Calculated properties

Task: estimate the r²SCAN+U+rVV10 result for LiBaVCl6 (space group P312).
Answer: magnetization 0.099 T